First-principles data

| formula | method | result |
|---|---|---|
| SiHCl$_{3}$(ads) on TiSi$_{2}$(021) (C49 structure, Si termination, a < c < b) | rev-vdW-DF2 | longest Cl–Si bond in the adsorbed species 2.05 Å; Si–H bond distance in the adsorbate 1.48 Å |
| SiCl$_{4}$ on Co/Si-terminated CoSi$_{2}$(110) | rev-vdW-DF2 | longest Cl–Si bond in the adsorbed species 2.05 Å |